Computed values

crystal; system; method; remark; log10 of the rate constant in s⁻¹ (200 °C); log10 of the rate constant in s⁻¹ (300 °C); log10 of the rate constant in s⁻¹ (400 °C)
outward diffusion of H at the Mo(111) surface; 1.9 H atoms/nm², from its most stable site 2.15 to 4.3 Å deep to that up to 2.15 Å deep, no tunneling; r2SCAN+rVV10 + harmonic transition-state theory on rescaled rev-vdW-DF2 geometries and vibrations; the same calculation in rev-vdW-DF2 missed its lab check; 10.5; 11.0; 11.4
H diffusion into the Rh(100) surface; at 10.4 H nm⁻² (6 in the cell), for the most weakly bound adatom with the others left on the surface: lowest-energy surface site → lowest-energy site down to 2.15 Å, tunneling ignored; rev-vdW-DF2 + harmonic transition-state theory; "not checked against measurements; the saddle leads to a state with another adatom moved"; 1.0; 3.1; 4.6